Within PBEsol, cubic zirconium rhodium bismuth antimonide (Zr4Rh4Bi3Sb) in P-43m is found to have an electron band mass of 1.61 m_e.
Within HSE06, tetragonal Ga4SnSb2Se in I-42m is found to have an electron band mass of 0.04 m_e.
Within r²SCAN, tetragonal cesium zinc titanium telluride (Cs2ZnTiTe4) in I-42m is found to have an electron band mass of 1.25 m_e.
Within MS2, hexagonal rubidium sodium sulfide (RbNaS) in P-6m2 is found to have an electron band mass of 0.32 m_e.
cubic MgZrIrIn intermetallic in F-43m was studied in PBEsol, where its electron band mass equals 1.07 m_e.
Within PBEsol, tetragonal rubidium gold chloride (Rb2AuCl) in P4/mmm (remark: doubtful) is found to have an electron band mass of 0.35 m_e.
CaMg5Sb4 in P-3m1 was studied in mBEEF, where its electron band mass equals 0.30 m_e.
tetragonal Al3PAs2 in I-4m2 was studied in r²SCAN (remark: doubtful), where its electron band mass equals 0.32 m_e.
Within AM05, Cd4ZnSe5 in I-4m2 is found to have an electron band mass of 0.07 m_e.
Within r²SCAN, tetragonal potassium calcium phosphide (KCaP) in P4/nmm is found to have an electron band mass of 0.32 m_e.
Within PBEsol, monoclinic BaCd2C3N6 in C2/m (remark: doubtful) is found to have an electron band mass of 0.71 m_e.
Within mTASK, monoclinic Hg3PI3 in Pm is found to have an electron band mass of 0.17 m_e.
rhombohedral rubidium potassium silver antimonide (RbK4AgSb2) in R-3m was studied in r²SCAN, where its electron band mass equals 0.21 m_e.
Within TM, LiHfRhSi in F-43m (remark: doubtful) is found to have an electron band mass of 1.19 m_e.
Within mBJ, Ag2ZnGeS2Se2 in Fmm2 is found to have an electron band mass of 0.23 m_e.
Within LDA, GePtO4 in I41md is found to have an electron band mass of 0.45 m_e.
Within r²SCAN, BaCaC4N4S4 in C2 is found to have an electron band mass of 1.42 m_e.
Within TASK, scheelite LuNbO4 in I41/a (remark: doubtful) is found to have an electron band mass of 2.54 m_e.
orthorhombic Ag2CdGeS2Se2 in Fmm2 was studied in MVS, where its electron band mass equals 0.18 m_e.
Within LDA+SOC, trigonal lithium yttrium selenide (LiYSe2) in P-3m1 is found to have an electron band mass of 0.53 m_e.
triclinic H2AlI5 in P1 was studied in SG4, where its electron band mass equals 1.48 m_e.
triclinic Ge2AsPSe2 in P-1 was studied in LDA (remark: doubtful: the gap is so narrow that the bands may be inverted), where its electron band mass equals 0.14 m_e.
Within LDA (VWN), hexagonal cesium actinium selenide (CsAcSe2) in P63/mmc is found to have an electron band mass of 0.55 m_e.
trigonal lanthanum aluminum sulfide (La3AlS6) in P3m1 was studied in r2SCAN+SOC, where its electron band mass equals 1.68 m_e.